[DD-RSH-CAM] LaPbSbO6 [P312], +2% biaxial strain in the (11-20) plane: calculated band gap = 4.94 eV